Simulation summary

* RbAu3Si [R3], As substituting for Si, 1 in 7: r²SCAN+rVV10 ΔE_sub 0.20 eV
* ordered In0.5Al0.5P [No. 6], C substitutional on P (site 1 of 6), on 1 of 12 sublattice sites: r2SCAN ΔE_sub 3.22 eV